Calculated properties

Formula	Space group	Functional	Mean density of states in a window of roughly ±0.2 eV centred on EF [states/eV per atom]
PdIn2F5	P4/mmm	DFT (LDA)	0.067